rev-vdW-DF2 predicts that surface step Hf(N(CH<sub>3</sub>)<sub>2</sub>)3(NH<sub>3</sub>)* → Hf(N(CH<sub>3</sub>)<sub>2</sub>)3* + NH<sub>3</sub>*, HfN(100), Hf/N termination (remark: the barrier may be too low, as DFT didn't follow the whole path) has a Hf-N distance in the transition state (breaking bond) of 2.69 Å, a magnitude of the transition state's imaginary frequency (rigid slab) of 160 cm-1, a net Bader charge on the adsorbate in the transition state of -0.63 e and a zero-point correction to the forward barrier of 0.04 eV.